First-principles data

Q: What does ωB97M(2) with measured sublimation enthalpies give for the reaction 1/2 [RuCl2(CO)3]2(g) + H2(g) → Ru(s) + 3 CO(g) + 2 HCl(g) (remark: the same calculation in ωB97M-V missed its lab check)?
A: The reaction enthalpy at 298 K is 2.51 eV.

Q: What does RPBE//rev-vdW-DF2 give for SiHI adsorbed on the Si-terminated C54 TiSi₂(111) surface (remark: the same calculation in rev-vdW-DF2 missed its lab check)?
A: The energy of formation from SiH₄(g), HI(g) and H₂(g) is -0.82 eV.

Q: What does r2SCAN+rVV10 give for MoCl5 adsorbed on a full inhibitor layer of butylphosphonic acid (bound by BuPO3H2 + OH* → PC4H10O3* + H2O; 0.7 per nm²) on SiOCH model surface of methylated a-SiO₂ (2.8 Si-CH₃/nm², 1.4 OH/nm²) (slab cell with a surface area of 1.45 nm²) (remark: one patch of a glass that a learned potential made; the slab may have a lower form)?
A: The smallest separation between an Cl atom of the molecule and an H atom of an inhibitor is 2.16 Å, the smallest separation between an Mo atom of the molecule and an O atom of an inhibitor is 2.08 Å, the Δz of the precursor's Mo from the undisturbed layer's top heavy atom, positive above it is 1.6 Å and the total Bader charge of the adsorbed molecule is -0.14 e.

Task: estimate the r²SCAN result for an H atom (neighbours Ga at 1.57 Å (which has 4 O); nearest O at 2.77 and 2.83 Å) at an O vacancy holding one H (charge +1; as H on metal; the missing O was bonded to 2 Ga and 1 Zn; nearest metals Ga at 1.9 Å, Zn at 2.4 Å, Ga at 2.9 Å, Ga at 3.0 Å and In at 3.5 Å) in amorphous InGaZnO₄ (a-InGaZnO₄) (remark: such values missed their lab check, which had only other elements; a learned potential made the glass).
Answer: ²H QCC (C_Q) 0.072 MHz and ηQ 0.00

Q: What does r2SCAN+rVV10//rev-vdW-DF2 give for Si_ad on TiAl(110) (γ phase, Al-terminated) (remark: the same calculation in rev-vdW-DF2 missed its lab check; the slab's lower magnetic state isn't used)?
A: The reaction energy of formation from gaseous SiH₄ and gaseous H₂ is -0.16 eV.

Q: What does r2SCAN+rVV10//rev-vdW-DF2 give for Hf(HN(CH3)2)(N(CH3)2)3(NH) adsorbed on Hf/N-terminated HfN(100) (remark: the same calculation in rev-vdW-DF2 missed its lab check; the program warned about an electronic state)?
A: The formation energy (reference phases: Hf(s), CH₄(g), NH₃(g), H₂(g)) is 0.86 eV.

Q: What does r²SCAN give for Sc₂Ni intermetallic (Fd3̄m, No. 227) (r²SCAN geometry)?
A: The mean Fermi velocity vF is 1.22 ×10⁵ m/s.

Task: estimate the DLPNO-CCSD(T)/CBS//B3LYP-D4 plus ωB97M-V/SMD solvation result for the conversion of Zn(OH)(OIn(OH)₂(H₂O))(H₂O)₂ into In(OH)₃(H₂O) and Zn(OH)₂(H₂O)₂ by reaction with H₂O in water (1 M undissociated species in pure water, implicit solvent only) (remark: checked against only a few measurements).
Answer: ΔG_rxn at 25 °C 54.2 kJ/mol

Task: estimate the r2SCAN+rVV10 result for SF₆ adsorbed on unsupported graphene (molecularly adsorbed at 0.77 per nm²) (remark: not checked against measurements).
Answer: ΔE_ads (negative means binding) -0.25 eV

Task: estimate the harmonic transition-state theory on rev-vdW-DF2 result for *SiH₃N(CH₃)₂ → *N(CH₃)₂ + *SiH₃ on the Si-terminated (112) facet of tetragonal-phase WSi₂ (remark: this method missed its lab check on barriers).
Answer: log10 of the rate constant of the forward reaction in s⁻¹ at 200 °C 6.3, log10 of the rate constant of the forward reaction in s⁻¹ at 300 °C 7.4, log10 of the rate constant of the forward reaction in s⁻¹ at 400 °C 8.1, log10 of the reverse rate coefficient in s⁻¹ per surface site at 300 °C, for unit coverages of the reacting species -0.1 and log10 of the reactive sticking coefficient at 300 °C -0.2

Task: estimate the harmonic transition-state theory on RPBE//rev-vdW-DF2 result for the reaction ZrCl4* + H* → ZrCl3* + HCl* on Si-terminated ZrSi2(021) (axes c < a < b) (remark: the saddle is mainly another motion than the bond's breaking).
Answer: log10 of the forward rate constant in site⁻¹ s⁻¹ at 200 °C and unit coverages 0.7, log10 of the forward rate constant in site⁻¹ s⁻¹ at 300 °C and unit coverages 3.0, log10 of the forward rate constant in site⁻¹ s⁻¹ at 400 °C and unit coverages 4.7 and log10 of the reverse rate coefficient in s⁻¹ per surface site at 300 °C, for unit coverages of the reacting species 11.3

Q: What does r2SCAN+rVV10 give for one Sc atom on a free-standing octahedral (1T) ZrS₂ monolayer missing one S atom from its upper face (adsorbed state reached from the upper face, periodic substrate layer of 47 atoms)?
A: The HOMO energy relative to the vacuum level on the atom's side is -4.65 eV and the lowest unoccupied molecular orbital (LUMO) energy with respect to the vacuum on the atom's side of the sheet is -4.52 eV.

Q: What does r2SCAN on r2SCAN+rVV10 geometries give for a surface Ti atom (bonded to 5 N, and to C of the adsorbate; 0.1 Å above the adsorbate-free surface's top heavy atom) beside intact adsorbed Mo(CO)6 on bare TiN(100) surface (0.86 nm⁻² coverage)?
A: The Ti Bader charge (ground state) is 1.81 e and the net Bader charge of the core-ionized titanium atom, core-hole charge included is 1.44 e.

Task: estimate the HSE06 ΔSCF on r2SCAN+rVV10 geometries result for an F atom (bonded to Mo; F-Mo 1.83 Å; one of 2 alike) of intact adsorbed MoF6 on hydroxylated monoclinic HfO2(-111), with 2.3 terminal OH and 2.3 bridging OH per nm² (coverage 0.76 per nm²) (remark: not checked against measurements; partly dissociated, with a bond stretched by over 18%).
Answer: ΔBE(F 1s) vs. F bonded to Mo in MoF₆(g) -3.08 eV

Task: estimate the r2SCAN + Boltzmann transport with a constant relaxation time result for rock-salt yttrium monoarsenide (Fm3̄m, No. 225) (r²SCAN geometry) (remark: this method missed its lab check on Hall coefficients for a constant mean free path; the mean Hall coefficient's sign depends on the scattering that is assumed).
Answer: weak-field ordinary Hall coefficient at 295 K -11.9 ×10⁻¹⁰ m³/C

Task: estimate the CCSD(T)//ωB97X-D3(BJ) result for electron-impact cracking of TaClBr₂ gas to TaClBr⁺ + Br + 2e⁻ (remark: not checked against measurements; a ground state's spin is unsure).
Answer: thermodynamic threshold (T = 0 K) 11.73 eV

Task: estimate the r2SCAN+rVV10//rev-vdW-DF2 result for Si-terminated PtSi(011) slab (axes b < a < c) carrying adsorbed CH₃CHCH (remark: the same calculation in rev-vdW-DF2 missed its lab check).
Answer: reaction energy of formation from gaseous CH₄ and gaseous H₂ 2.15 eV

Q: What does RPBE give for near-interface regular Hf–O bond, a-HfO₂ on a-SiO₂ (2.1 Å into the amorphous HfO2 from interface 1, total charge 0, reaction: among the atoms of Hf-O + NH3, a step that breaks Hf-O, Hf-O, Hf-O, Hf-O, Hf-O, Hf-O, Hf-O and N-H and forms Hf-O, Hf-N, Hf-O and O-H) (remark: one path at one site in one model; a more direct path may be much lower; an end point may not be fully relaxed; more than one step, with one saddle converged; not checked against measurements)?
A: The transition-state energy, ETS, with the bare neutral site and NH₃ in the gas phase as the energy zero is 3.24 eV.

Q: What does optB88-vdW//rev-vdW-DF2 give for CCHCHCHCCC(ads) on Mo(110) (remark: the same calculation in rev-vdW-DF2 missed its lab check)?
A: The reaction energy of formation from gaseous CH₄ and gaseous H₂ is 6.09 eV.

Task: estimate the HSE06 on r2SCAN+rVV10 geometries result for an unsupported (001) nanosheet comprising 6 cationic layers of orthorhombic Pca21-ZrO₂ (polar c axis, 4 H₂O adsorbed on each surface per 27 Å² cell, surfaces labeled by the as-cut polarization) (remark: not checked against measurements; the film left that phase as it relaxed, and what it became depends on the search; some molecules are loosely bound and turn easily; sensitive to the arrangement of H).
Answer: E_vac(P+ face) − E_vac(P− face) -1.54 eV

Q: What does ωB97X-D3(BJ) give for the RhCl₃···SiH₃ pre-reaction complex for gas-phase abstraction leading to RhCl₂ + SiH₃Cl (multiplicity = 2) (remark: a ground state's spin is unsure)?
A: The entropy relative to the separated reactants at 298 K and 1 bar is -149.2 J/(mol K).

Q: What does scalar-relativistic LDA give for an isolated K⁰–Ti⁰ atom pair (lowest-energy state found, with respect to the isolated atoms) (remark: not checked against measurements)?
A: The pair potential V(r) at r = 0.5 Å is 877.6 eV, the pair potential V(r) at r = 0.6 Å is 524.1 eV, the pair potential V(r) at r = 0.7 Å is 318.5 eV, the pair potential V(r) at r = 0.8 Å is 190.6 eV, the pair potential V(r) at r = 0.9 Å is 118.8 eV and the pair potential V(r) at r = 1 Å is 79.15 eV.

Task: estimate the CCSD(T)//ωB97X-D3(BJ) result for electron-impact cracking of SeO₂F gas to SeOF⁺ + O + 2e⁻ (remark: not checked against measurements).
Answer: thermodynamic threshold (T = 0 K) 12.23 eV

Q: What does HISS give for a-HfO₂/a-In₃GaZn₂O₈ interface with a nearby oxygen vacancy (4.3 Å deep in a-HfO₂ from interface 2, bonded to 3 Hf, for EF at the valence band edge of a-In₃GaZn₂O₈ and O₂ molecules as the reservoir) (remark: one site in one model; a lower structure may be missing; not checked against measurements)?
A: The ΔEf, charge state +2 is -2.97 eV.